DFT results

With PBEsol, we obtain for ordered Sr₀.₅Ca₁.₅PbTiO₆ (space group P4̄, no. 81) a density of 5.996 g/cm³, a mean distance to the nearest neighbour of 2.066 Å, a lattice constant a of 5.568 Å, a lattice constant c of 8.129 Å, a mean distance from Sr to its 8 nearest neighbours of 2.666 Å and a mean distance from Ca to its 8 nearest neighbours of 2.615 Å.
With PBEsol, we obtain for the platinum cobalt palladium silicide Pt₆CoPdSi₈ (space group Pm, no. 6) a density of 11.27 g/cm³, a mean distance to the nearest neighbour of 2.383 Å, a lattice constant a of 5.484 Å, a lattice constant b of 3.540 Å, a lattice constant c of 11.85 Å and a β of the conventional cell of 90.10 °.
Calculations on SnPbGe₂Se₄ (space group P4/mmm, no. 123) with PBEsol yield a density of 6.599 g/cm³, a mean distance to the nearest neighbour of 2.914 Å, a lattice constant a of 5.829 Å, a lattice constant c of 5.828 Å, a mean distance from Pb to its 6 nearest neighbours of 2.914 Å and a mean distance from Ge to its 6 nearest neighbours of 2.914 Å.
With r2SCAN, we obtain for TiWTa₂Ge₄Si₄ (space group C222, no. 21) a density of 9.174 g/cm³, a mean distance to the nearest neighbour of 2.550 Å, a lattice constant a of 8.646 Å, a lattice constant b of 8.654 Å, a lattice constant c of 4.822 Å and a mean distance from Ti to its 14 nearest neighbours of 2.888 Å.
With LDA, we obtain for Ge6SiC3 (space group Cm) a density of 5.541 g/cm³, a mean distance to the nearest neighbour of 2.047 Å, a lattice constant a of 17.98 Å, a lattice constant b of 3.458 Å, a lattice constant c of 5.012 Å and a β of the conventional cell of 106.0 °.
With PBE, we obtain for Y₂Zr₂O₇ (yttrium zirconate) (space group Fd3̄m, no. 227) a density of 5.344 g/cm³, a mean distance to the nearest neighbour of 2.145 Å, a lattice constant a of 10.55 Å and a mean distance from Zr to its 6 nearest neighbours of 2.093 Å.
With PBE, we obtain for TiC₂O₆ (space group C222, no. 21) a density of 2.665 g/cm³, a mean distance to the nearest neighbour of 1.429 Å, a lattice constant a of 4.290 Å, a lattice constant b of 9.037 Å, a lattice constant c of 5.398 Å and a mean distance from Ti to its 4 nearest neighbours of 1.809 Å.
Calculations on ordered ZnSe₀.₅S₀.₅ (space group P4̄m2, no. 115) with PBEsol yield a density of 4.830 g/cm³, a mean distance to the nearest neighbour of 2.360 Å, a mean distance from S to its 4 nearest neighbours of 2.339 Å and a mean distance from Se to its 4 nearest neighbours of 2.424 Å.
Calculations on Si4Ge2CSn (space group Pm) with PBEsol yield a density of 4.175 g/cm³, a mean distance to the nearest neighbour of 2.183 Å, a lattice constant a of 6.179 Å, a lattice constant b of 3.741 Å, a lattice constant c of 6.682 Å and a β of the conventional cell of 90.01 °.
Calculations on Rb4Al3GaO8 (space group P-4m2) with PBEsol yield a density of 3.852 g/cm³, a mean distance to the nearest neighbour of 2.142 Å, a lattice constant a of 5.734 Å, a lattice constant c of 8.137 Å, a mean distance from Al to its 4 nearest neighbours of 1.741 Å and a mean distance from Ga to its 4 nearest neighbours of 1.808 Å.
With PBEsol, we obtain for CuHfZr (space group C2/m) a density of 9.987 g/cm³, a mean distance to the nearest neighbour of 2.624 Å, a lattice constant a of 10.35 Å, a lattice constant b of 3.197 Å, a lattice constant c of 8.015 Å and a β of the conventional cell of 123.3 °.
Calculations on CdHg2ZnS4 (space group Amm2) with PBEsol yield a density of 6.211 g/cm³, a mean distance to the nearest neighbour of 2.430 Å, a lattice constant a of 4.047 Å, a lattice constant b of 8.130 Å, a lattice constant c of 11.49 Å and a mean distance from Cd to its 4 nearest neighbours of 2.500 Å.
With PBEsol, we obtain for HfSi₂N₄ (space group P2₁/m, no. 11) a density of 5.641 g/cm³, a mean distance to the nearest neighbour of 1.780 Å, a lattice constant a of 7.837 Å, a lattice constant b of 3.051 Å, a lattice constant c of 7.897 Å and a β of the conventional cell of 115.0 °.
With PBE, we obtain for Mg7ZnS8 (space group P3m1) a density of 2.251 g/cm³, a mean distance to the nearest neighbour of 2.430 Å, a lattice constant a of 8.048 Å, a lattice constant c of 6.470 Å, a mean distance from Zn to its 4 nearest neighbours of 2.386 Å and a mean distance from Mg to its 4 nearest neighbours of 2.462 Å.
Calculations on Zn7CdS2Se2Te4 (space group Pm) with PBEsol yield a density of 5.401 g/cm³, a mean distance to the nearest neighbour of 2.483 Å, a lattice constant a of 7.171 Å, a lattice constant b of 4.142 Å, a lattice constant c of 13.70 Å and a β of the conventional cell of 100.1 °.
With r2SCAN, we obtain for HfTaTiRuO₈ (space group P1̄, no. 2) a density of 7.713 g/cm³, a mean distance to the nearest neighbour of 1.982 Å, a lattice constant a of 4.707 Å, a lattice constant b of 5.598 Å, a lattice constant c of 5.646 Å and a mean distance from Ti to its 6 nearest neighbours of 1.976 Å.
With r2SCAN, we obtain for Li8Na4HgPb3 (space group Pm-3m) a density of 4.775 g/cm³, a mean distance to the nearest neighbour of 2.949 Å, a lattice constant a of 6.961 Å, a mean distance from Pb to its 8 nearest neighbours of 2.973 Å and a mean distance from Hg to its 8 nearest neighbours of 3.146 Å.
Calculations on ordered Si₀.₅Ge₂.₅N₄ (space group R3̄m, no. 166) with PBE yield a density of 6.011 g/cm³, a mean distance to the nearest neighbour of 1.925 Å, a lattice constant a of 5.818 Å, a lattice constant c of 14.23 Å, a mean distance from Ge to its 4 nearest neighbours of 1.962 Å and a mean distance from Si to its 4 nearest neighbours of 1.933 Å.
Calculations on the cobalt silver germanide CoAgGe₂ (space group Pmc2₁, no. 26) with PBEsol yield a density of 8.561 g/cm³, a mean distance to the nearest neighbour of 2.400 Å, a lattice constant a of 3.478 Å, a lattice constant b of 6.296 Å, a lattice constant c of 5.529 Å and a mean distance from Ge to its 2 nearest neighbours of 2.358 Å.
With PBEsol, we obtain for Pb6Te2SeS3 (space group C2/m) a density of 8.102 g/cm³, a mean distance to the nearest neighbour of 2.998 Å, a lattice constant a of 7.488 Å, a lattice constant b of 12.99 Å, a lattice constant c of 7.486 Å and a β of the conventional cell of 109.6 °.
With PBEsol, we obtain for the hafnium scandium boride HfScB₄ (space group Immm, no. 71) a density of 7.556 g/cm³, a mean distance to the nearest neighbour of 2.036 Å, a lattice constant a of 3.126 Å, a lattice constant b of 5.417 Å, a lattice constant c of 6.922 Å and a mean distance from Hf to its 12 nearest neighbours of 2.502 Å.
Calculations on ordered Mg₀.₇₅Zn₀.₂₅S₀.₇₅Se₀.₂₅ (space group Pmm2, no. 25) with r2SCAN yield a density of 2.878 g/cm³, a mean distance to the nearest neighbour of 2.417 Å, a lattice constant a of 3.996 Å, a lattice constant b of 8.042 Å, a lattice constant c of 5.628 Å and a mean distance from Zn to its 4 nearest neighbours of 2.369 Å.
With PBEsol, we obtain for HfSnGe2O8 (space group P2/m) a density of 7.270 g/cm³, a mean distance to the nearest neighbour of 1.932 Å, a lattice constant a of 4.623 Å, a lattice constant b of 3.052 Å, a lattice constant c of 9.238 Å and a β of the conventional cell of 91.04 °.
Calculations on intermetallic CoAg (space group P4/mmm, no. 123) with PBE yield a density of 9.532 g/cm³, a mean distance to the nearest neighbour of 2.681 Å, a mean distance from Ag to its 12 nearest neighbours of 2.741 Å and a mean distance from Co to its 12 nearest neighbours of 2.741 Å.
Calculations on SiC (silicon carbide) (space group Cm, no. 8) with r2SCAN yield a density of 3.016 g/cm³, a mean distance to the nearest neighbour of 1.809 Å, a lattice constant a of 11.37 Å, a lattice constant b of 3.093 Å, a lattice constant c of 5.071 Å and a β of the conventional cell of 98.14 °. Experimentally, SiC (phase not stated) has a density of 3.16 g/cm³ (ceramic, 293 K, sintered).
Calculations on ordered Ta₀.₅Nb₀.₅WSe₃S (space group Pm, no. 6) with r²SCAN+D3(BJ) yield a density of 7.885 g/cm³, a mean distance to the nearest neighbour of 2.495 Å, a lattice constant a of 5.797 Å, a lattice constant b of 3.342 Å, a lattice constant c of 12.82 Å and a β of the conventional cell of 90.14 °.
With PBE, we obtain for cubic double perovskite strontium magnesium tungstate a density of 6.240 g/cm³, a mean distance to the nearest neighbour of 2.123 Å, a lattice constant a of 7.991 Å and a mean distance from Sr to its 12 nearest neighbours of 2.826 Å.
Calculations on NbMo2WS3Se5 (space group Pm) with PBE+D3(BJ) yield a density of 6.937 g/cm³, a mean distance to the nearest neighbour of 2.462 Å, a lattice constant a of 5.659 Å, a lattice constant b of 3.267 Å, a lattice constant c of 12.42 Å and a β of the conventional cell of 90.52 °.
Calculations on the platinum bismuth phosphide Pt₄Bi₅P₃ (space group R3, no. 146) with PBEsol yield a density of 12.44 g/cm³, a mean distance to the nearest neighbour of 2.535 Å, a lattice constant a of 9.135 Å, a lattice constant c of 10.63 Å, a mean distance from P to its 4 nearest neighbours of 2.502 Å and a mean distance from Bi to its 4 nearest neighbours of 2.777 Å.
Calculations on ordered Na₀.₅Li₀.₅Ba₀.₂₅Sr₀.₇₅H₃ (space group P4̄m2, no. 115) with PBE yield a density of 3.056 g/cm³, a mean distance to the nearest neighbour of 2.096 Å, a lattice constant a of 5.662 Å, a lattice constant c of 8.003 Å, a mean distance from Ba to its 12 nearest neighbours of 2.863 Å and a mean distance from Sr to its 12 nearest neighbours of 2.822 Å.
Calculations on intermetallic Al₄NiAg₃ (space group R3̄m, no. 166) with PBE yield a density of 6.472 g/cm³, a mean distance to the nearest neighbour of 2.745 Å, a lattice constant a of 5.770 Å, a lattice constant c of 13.09 Å, a mean distance from Ag to its 12 nearest neighbours of 2.815 Å and a mean distance from Ni to its 12 nearest neighbours of 2.815 Å.
Calculations on Zr4PtPd3Ge4 (space group Pm) with PBE yield a density of 9.313 g/cm³, a mean distance to the nearest neighbour of 2.635 Å, a lattice constant a of 6.722 Å, a lattice constant b of 3.991 Å, a lattice constant c of 7.775 Å and a β of the conventional cell of 90.19 °.